Calculated properties

Scandium incorporated on the zirconium sublattice (Sc<sub>Zr</sub>) in Zr<sub>3</sub>TiWSi<sub>3</sub> (P-6c2, No. 188) (1/12 substitution) was studied in r2SCAN, where its lattice constant a equals 7.755 Å, its lattice constant c equals 5.285 Å, its mean distance from the doped site to its 15 nearest neighbours equals 3.111 Å and its change in volume per atom equals -0.027 %.

Ga<sub>6</sub>As<sub>5</sub>Sb (Pmm2, No. 25) was studied in r2SCAN, where its lattice constant a equals 4.066 Å, its lattice constant b equals 12.21 Å and its lattice constant c equals 5.730 Å.

Bromine incorporated on the oxygen sublattice (Br<sub>O</sub>) in 2H-barium nickel trioxide (doped with 2.78% bromine) was studied in HSE06, where its lattice constant a equals 5.699 Å, its lattice constant c equals 4.818 Å, its mean distance from the doped site to its 2 nearest neighbours equals 2.423 Å and its change in volume per atom equals 2.643 %.

Bromine incorporated on the sulfur sublattice (Br<sub>S</sub>) (site 3 of 3) in Ag<sub>2</sub>PbGeS<sub>4</sub> (Ama2, No. 40) (doped with 4.17% bromine) was studied in r2SCAN, where its lattice constant a equals 10.31 Å, its lattice constant b equals 10.40 Å, its lattice constant c equals 6.907 Å, its mean distance from the doped site to its 3 nearest neighbours equals 2.798 Å and its change in volume per atom equals 1.431 %.

Bismuth incorporated on the germanium sublattice (Bi<sub>Ge</sub>) in chalcopyrite-type zinc germanium diphosphide (1/16 substitution) was studied in r2SCAN, where its lattice constant a equals 5.470 Å, its lattice constant c equals 10.80 Å, its mean distance from the doped site to its 4 nearest neighbours equals 2.639 Å and its change in volume per atom equals 1.537 %.

Within PBEsol, V2Mn3Al (P4/mmm) is found to have a lattice constant a of 2.865 Å and a lattice constant c of 8.573 Å.

Within r²SCAN+rVV10, Ti<sub>2</sub>MnSe<sub>6</sub> (C2/m, No. 12) is found to have a lattice constant a of 13.56 Å, a lattice constant b of 3.544 Å and a lattice constant c of 8.640 Å.

cinnabar-type mercury(II) selenide was studied in r²SCAN+rVV10, where its lattice constant a equals 4.301 Å and its lattice constant c equals 9.809 Å.

Within HSE06, Na₂ThF₆ (P3̄1m) is found to have a lattice constant a of 5.633 Å, a lattice constant c of 5.216 Å, a density of 4.541 g/cm³, a mean distance to the nearest neighbour of 2.254 Å and a shortest distance between two atoms of 2.239 Å.

Within r2SCAN, Pb substituting for As (next to 3 Hf and 3 Ta) in HfTa3C2As2 (P3m1) (1 in 8) is found to have a lattice constant a of 3.347 Å, a lattice constant c of 12.18 Å, a mean distance from the doped site to its 6 nearest neighbours of 2.826 Å and a change in volume per atom of 1.770 %.

Within r2SCAN, MnNi<sub>3</sub>S<sub>4</sub> (P-43m, No. 215) is found to have a lattice constant a of 5.107 Å.

Y<sub>3</sub>Bi<sub>2</sub>S (P-3m1, No. 164) was studied in r2SCAN, where its lattice constant a equals 4.279 Å, its lattice constant c equals 10.54 Å, its density equals 7.123 g/cm³, its mean distance to the nearest neighbour equals 2.998 Å and its shortest distance between two atoms equals 2.886 Å.

Ge substituting for P (site 3 of 3) in B5P3AsSb (R3m) (1 in 12) was studied in r2SCAN, where its lattice constant a equals 3.349 Å, its lattice constant c equals 41.37 Å, its mean distance from the doped site to its 4 nearest neighbours equals 2.080 Å and its change in volume per atom equals 0.585 %.

Within PBEsol, iron incorporated on the cobalt sublattice (Fe<sub>Co</sub>) in ScMnCo<sub>2</sub>C (P2/m, No. 10) (1/12 substitution) is found to have a lattice constant a of 3.785 Å, a lattice constant b of 3.786 Å, a lattice constant c of 3.809 Å, a mean distance from the doped site to its 2 nearest neighbours of 1.889 Å and a change in volume per atom of 0.203 %.

A 2D sheet of ZrTi<sub>2</sub>Sn<sub>2</sub>Se<sub>10</sub> was studied in r2SCAN, where its lattice constant a equals 3.728 Å, its lattice constant b equals 32.51 Å and its height between the outermost atoms equals 3.239 Å.

Zinc incorporated on the iron sublattice (Zn<sub>Fe</sub>) in Fe<sub>2</sub>PtNi (I4/mmm, No. 139) (1/16 substitution) was studied in PBEsol, where its lattice constant a equals 3.642 Å, its lattice constant c equals 7.335 Å, its mean distance from the doped site to its 12 nearest neighbours equals 2.606 Å and its change in volume per atom equals 0.303 %.

Within r2SCAN, Al substituting for Ga in V5Ga2Si (I4/mcm) (25% Al) is found to have a lattice constant a of 6.322 Å, a lattice constant c of 10.88 Å, a mean distance from the doped site to its 9 nearest neighbours of 2.521 Å and a change in volume per atom of 0.175 %.

Ho2CN2O2 (P-3m1) was studied in PBEsol, where its lattice constant a equals 3.680 Å, its lattice constant c equals 8.086 Å, its density equals 7.039 g/cm³, its mean distance to the nearest neighbour equals 1.792 Å and its mean distance from N to its nearest neighbour equals 1.233 Å.

Within r2SCAN, rhodium incorporated on the indium sublattice (Rh<sub>In</sub>) in Ti<sub>2</sub>InN MAX phase (1/8 substitution) is found to have a lattice constant a of 3.061 Å, a lattice constant c of 13.89 Å, a mean distance from the doped site to its 12 nearest neighbours of 2.978 Å and a change in volume per atom of -1.531 %.

Within r²SCAN+D3(BJ), phosphorus incorporated on the selenium sublattice (P<sub>Se</sub>) (site 1 of 2) in 4Hb-tantalum(IV) selenide (1/24 substitution) is found to have a lattice constant a of 3.467 Å, a lattice constant c of 25.03 Å, a mean distance from the doped site to its 3 nearest neighbours of 2.439 Å and a change in volume per atom of -0.567 %.

Within r2SCAN, Sr<sub>2</sub>ZnSb<sub>2</sub> (Cmc2<sub>1</sub>, No. 36) is found to have a lattice constant a of 4.653 Å, a lattice constant b of 17.50 Å, a lattice constant c of 7.946 Å, a density of 4.969 g/cm³, a mean distance to the nearest neighbour of 2.990 Å and a shortest distance between two atoms of 2.750 Å.

Within r2SCAN, Mg substituting for In (site 2 of 6) in In6AlP7 (R3m) (1 in 18) is found to have a lattice constant a of 4.127 Å, a lattice constant c of 70.89 Å, a mean distance from the doped site to its 4 nearest neighbours of 2.517 Å and a change in volume per atom of -0.303 %.

Within HSE06, CaGa2As2O7 (R32) is found to have a lattice constant a of 5.191 Å, a lattice constant c of 23.73 Å, a density of 3.969 g/cm³, a mean distance to the nearest neighbour of 1.839 Å and a mean distance from As to its 3 nearest neighbours of 1.789 Å.

Within HSE06, potassium incorporated on the lithium sublattice (K<sub>Li</sub>) in dilithium peroxide (LiO) (P4<sub>2</sub>/mnm, No. 136) (1/16 substitution) is found to have a lattice constant a of 4.760 Å, a lattice constant c of 3.547 Å, a mean distance from the doped site to its 4 nearest neighbours of 2.458 Å and a change in volume per atom of 3.681 %.

Within PBEsol, hafnium incorporated on the vanadium sublattice (Hf<sub>V</sub>) in L10 VRh (1/16 substitution) is found to have a lattice constant a of 2.720 Å, a lattice constant c of 3.627 Å, a mean distance from the doped site to its 12 nearest neighbours of 2.763 Å and a change in volume per atom of 1.753 %.

Manganese incorporated on the hafnium sublattice (Mn<sub>Hf</sub>) (14-fold site) in Hf<sub>3</sub>GaC (Cmcm, No. 63) (doped with 5.56% manganese) was studied in PBEsol, where its lattice constant a equals 3.319 Å, its lattice constant b equals 11.35 Å, its lattice constant c equals 8.695 Å, its mean distance from the doped site to its 2 nearest neighbours equals 2.120 Å and its change in volume per atom equals -1.453 %.

Phosphorus incorporated on the tin sublattice (P<sub>Sn</sub>) in LiNbO3-type zinc tin trioxide (R3c, No. 161) (1/8 substitution) was studied in r2SCAN, where its lattice constant a equals 5.237 Å, its lattice constant c equals 13.96 Å, its mean distance from the doped site to its 6 nearest neighbours equals 1.784 Å and its change in volume per atom equals -1.701 %.

Al substituting for Ga in PdNiGa (P4/nmm) (1 in 8) was studied in r2SCAN, where its lattice constant a equals 3.528 Å, its lattice constant c equals 6.428 Å, its mean distance from the doped site to its 9 nearest neighbours equals 2.478 Å and its change in volume per atom equals -0.179 %.

Within r2SCAN, selenium incorporated on the tellurium sublattice (Se<sub>Te</sub>) (site 3 of 3) in MgZn<sub>2</sub>Te<sub>3</sub> (Cc, No. 9) (1/18 substitution) is found to have a lattice constant a of 7.601 Å, a lattice constant b of 13.19 Å, a lattice constant c of 7.576 Å, a mean distance from the doped site to its 4 nearest neighbours of 2.535 Å and a change in volume per atom of -1.262 %.

Within r²SCAN+D3(BJ), Br substituting for Se (site 4 of 4) in AlSe (P63mc) (1 in 24) is found to have a lattice constant a of 3.734 Å, a lattice constant c of 32.92 Å, a mean distance from the doped site to its 3 nearest neighbours of 2.646 Å and a change in volume per atom of -0.222 %.

Ru2Ta2C3 (P-1) was studied in r2SCAN, where its lattice constant a equals 3.205 Å, its lattice constant b equals 5.212 Å, its lattice constant c equals 5.372 Å, its density equals 12.06 g/cm³, its mean distance to the nearest neighbour equals 2.089 Å and its mean distance from Ta to its 5 nearest neighbours equals 2.218 Å.

Phosphorus incorporated on the arsenic sublattice (P<sub>As</sub>) in Ba<sub>2</sub>ScAsO<sub>6</sub> (Fm-3m, No. 225) (1/4 substitution) was studied in r2SCAN, where its lattice constant a equals 7.967 Å, its mean distance from the doped site to its 6 nearest neighbours equals 1.775 Å and its change in volume per atom equals -1.417 %.